| compound | symmetry | system | theory | remark | result |
|---|---|---|---|---|---|
| rock-salt BaTe | - | I-on-Te substitution | DFT-HSE06 | - | trap level E_t − E_v (1+/0) 2.26 eV; trap depth E_c − E_t (1+/0) 0.04 eV |
| Cd3 S2 Se1 | Fdd2 | Se interstitial | DFT-HSE06 | further charges may be stable | trap level E_t − E_v (2+/0) 0.50 eV; trap depth E_c − E_t (2+/0) 1.40 eV |